{"formula": "α-cristobalite SiO2(101) with 4.9 single silanols per nm²", "case": "band of the Si-O stretch of OH bonded to Hf and Si (one mode per cell) at the reacting site before the step O-HfCl(OH)2* + H2O → O-Hf(OH)3* + HCl (earlier: HfCl4 binds at O-H and loses Cl as HCl, then H2O replaces the grafted group's Cl with OH, releasing HCl (twice)), 1.6 nm² cell", "xc": "PBEsol", "remark": "not checked against measurements; rough, from few k-points", "infrared band strength per cell, summed over the two in-plane axes [km/mol]": 170}
{"formula": "H-saturated Si(100)-2×1 (two H per dimer, one on each Si)", "case": "band of the antisymmetric C-H stretch of CH2 bonded to C and N (one mode per cell) at the reacting site after the step Si-H* + Hf(NEtMe)4 → Si-Hf(NEtMe)3* + HNEtMe, 1.2 nm² cell", "xc": "r²SCAN+rVV10", "remark": "not checked against measurements; the product may have lower forms", "IIR per cell (E ⊥ surface) [km/mol]": 3.5}
{"formula": "β-Si3N4(0001) functionalized with NH2 at 6.0/nm² and NH at 6.0/nm²", "case": "band of the rock of NH2 bonded to Si (the lower in wavenumber of 2 such; one mode per cell) at the reacting site after the step N-H* + HfI4 → N-HfI3* + HI, 1.5 nm² cell", "xc": "PBEsol", "remark": "not checked against measurements; the product may have lower forms", "IIR per cell (E ⊥ surface) [km/mol]": 3.9}